First-principles data

formula	system	functional	remark	result
amorphous SiO2 with 4.1×10¹⁴ OH/cm²	reaction nPrCOOH → C4H7O2* + H* (by O-H scission, opening one of the surface's Si-O bonds; nPrCOOH = butanoic acid), at a gas pressure of 10 Pa, in a 1.45 nm² simulation cell	transition-state theory on optB88-vdW//r2SCAN+rVV10	r2SCAN+rVV10 missed its lab check on sticking probabilities; one patch of a glass that a learned potential made; the slab has a lower form; with estimated vibrations	log10 of the surface reaction rate constant relative to the adsorbed state, k in s⁻¹, T = 250 °C 0.0
amorphous Si3N4 film surface with NH2 and NH site densities of 4.3 and 4.3 nm⁻², respectively	reaction [C11H19O2]* + MoCl5 → Cl* + [C11H19O2]MoCl4 at a full inhibitor layer of 2,2,6,6-tetramethyl-3,5-heptanedione (enol) (bound by Hthd + NH2* → C11H19O2* + NH3; 1.7 per nm²), at a gas pressure of 10 Pa, in a 1.16 nm² simulation cell	transition-state theory on HSE06-D3(BJ)//r2SCAN+rVV10	not checked against measurements; a structure isn't fully relaxed; from a constrained structure, not a true saddle; its edge-sharing tetrahedra may be unusually reactive; its electronic state is in doubt; one patch of a glass that a learned potential made; the slab has a lower form; with estimated vibrations	log10 of the surface reaction rate constant relative to the adsorbed state, k in s⁻¹, T = 400 °C -28.1
amorphous Al2O3 with 7.2×10¹⁴ OH/cm²	reaction O-H* + MoCl5 → O-MoCl4* + HCl at a full inhibitor layer of CF3C2H4SH (bound by CF3C2H4SH + OH* → C3H4SF3* + H2O; 2.7 per nm²), at a gas pressure of 10 Pa, in a 1.11 nm² simulation cell	transition-state theory on optB88-vdW//r2SCAN+rVV10	not checked against measurements; an unconfirmed saddle; one patch of a glass that a learned potential made; other bonds change too; the slab has a lower form; with estimated vibrations	log10 of the surface reaction rate constant relative to the adsorbed state, k in s⁻¹, T = 400 °C -1.3
amorphous HfO2 with 6.7×10¹⁴ OH/cm²	reaction O-H* + HfCp(NMe2)3 → O-Hf(C5H5)(NMe2)2* + HNMe2 (HfCp(NMe2)3 = (cyclopentadienyl)tris(dimethylamido)hafnium) at a full inhibitor layer of butanoic acid (bound by nPrCOOH + OH* → C4H7O2* + H2O; 5.0 per nm²), at a gas pressure of 10 Pa, in a 1.19 nm² simulation cell	transition-state theory on optB88-vdW//r2SCAN+rVV10	not checked against measurements; from a constrained structure, not a true saddle; one patch of a glass that a learned potential made; with estimated vibrations	log10 of the surface reaction rate constant relative to the adsorbed state, k in s⁻¹, T = 250 °C -78.3